With optB88-vdW//rev-vdW-DF2, we obtain for the reaction Ru(Me-amd)(CO)* → Ru(CO)* + Me-amd* on Ru(10-11) (Me-amd: N,N'-dimethylacetamidinate) (remark: the same calculation in rev-vdW-DF2 missed its lab check; close to its periodic image, so may depend on the cell's size) an Ea from the adsorbed reactant of 0.38 eV.